Computed values

When θ-Ga2Cu is calculated with DFT-LDA, the formation energy per atom is -0.1 eV per atom.

When a (100) slab of IrCs2ClBr5 (I4mm, tetragonal) (14.7 Å film) is calculated with r²SCAN, the E_vac − E_VBM is 6.1 eV.

When a neutral Hf vacancy (next to 3 C and 3 N) in Nb4Hf2CN5 (P3m1, trigonal) (48-atom cell) is calculated with GGA-PBEsol, the DOS near EF (about ±0.4 eV) is 0.303 states/eV per atom.

We ran HISS on AlInTiHf (I4/mmm, tetragonal) and found that its bulk modulus K is 114 GPa.

When AlCrGaInO6 (R3, rhombohedral) is calculated with DFT-LDA, the bulk modulus K is 225 GPa.

When O replacing S in GaAg2CaS4 (I-42m, tetragonal) (1 in 16) is calculated with r²SCAN, the DOS near EF (about ±0.4 eV) is 0.226 states/eV per atom.

When Na replacing Si in stishovite (SiO2) (12.5% Na) is calculated with GGA-PBEsol (remark: doubtful: the moment doesn't fit the electron count, so bands are partly filled on this k-mesh), the net spin magnetic moment per cell is 0.780 μB and the maximum atom-resolved spin moment is 0.380 μB.

We ran HSE06+BSE on a (100) slab of PtCaH4 (Immm, orthorhombic) (3.9 Å film) and found that its electron–hole binding energy of the lowest direct excitonic state is 1.533 eV and its first bright exciton energy EX is 2.245 eV.